MgYCu in C2/m; r2SCAN; lattice constant a: 10.37 Å; lattice constant b: 3.943 Å; lattice constant c: 7.561 Å
ilmenite magnesium titanate, Bi(Ti), site fraction 1/8; DD-RSH-CAM (remark: doubtful); computed widest gap near the Fermi level: 2.368 eV [lab value: undoped MgTiO3 (geikielite, R-3): band gap 3.7 eV]
CsC₂N₅(001) slab in C2/c, 12.0 Å thick film; r2SCAN; mean distance to the nearest neighbour: 1.526 Å; distance between the film's outermost nuclei: 9.362 Å; shortest distance between two atoms: 1.156 Å
Heusler DyPd₂In(110) slab, 4.7 Å thick film; PBEsol+SOC; computed band gap: 0.00 eV
CsNaTiO₃ in Cmcm, Br(O) (6-fold site), site fraction 1/24; r2SCAN+rVV10 (remark: doubtful: it relaxed to a cell whose proportions differ from the given one's by over 8%); net spin moment of the cell: 1 μB; largest spin moment on one atom: 0.576 μB
In₃Ga₂P₃Sb₂ in Cm; PET-OMat-S (machine-learned potential); elastic Debye temperature: 265.7 K
Sc₆Te₃SeS₂ in C2/m; PBEsol; density of states within about 0.4 eV of the Fermi level: 0.477 states/eV per atom; shear modulus (Hill average): 46.12 GPa; Young's modulus (Hill average): 117.0 GPa; Poisson's ratio (Hill average): 0.268; longitudinal speed of sound in a polycrystal: 5.264 km/s; transverse speed of sound in a polycrystal: 2.962 km/s
Sc₄Rh₂CoPd in R-3m; HISS; computed band gap: 0.00 eV
TiTaGe in I4/mmm, V(Ta)[0], 30-atom cell, μi = μi(pure element); HSE06 (remark: doubtful: it includes the strain energy of another functional's geometry); defect formation energy: 1.58 eV
Ga₄PAs₃ in P3m1, P(Ga)[0] (site 7 of 8), 48-atom cell, μi = μi(pure element); PET-OMat-S (machine-learned potential); defect formation energy: 2.29 eV
L12 TiCo₃ in Pm-3m; PBEsol; density of states within about 0.4 eV of the Fermi level: 1.354 states/eV per atom; spin polarisation near the Fermi level: -13.68 %; largest spin moment on one atom: 0.265 μB
HfTi₅C₂N₄ in Pmm2; r2SCAN; lattice constant a: 3.062 Å; lattice constant b: 4.314 Å; lattice constant c: 9.189 Å
Rb2NiCl5 in I4mm; HISS; net moment: 0.12 μB per atom
chalcopyrite-type zinc tin phosphide; evGW0@r2SCAN; computed widest gap near the Fermi level: 1.547 eV; computed gap between filled and empty levels: 1.547 eV [lab value: band gap 1.45 eV (chalcopyrite, 300 K, direct, undoped)]
Hf₂GaN(10-10) slab in P6₃/mmc, 5.5 Å thick film; HSE12 (remark: doubtful: it includes the strain energy of another functional's geometry); surface energy: 2.17 J/m²
MgSn₂ in R32; LDA (remark: doubtful); density of states within about 0.4 eV of the Fermi level: 0.415 states/eV per atom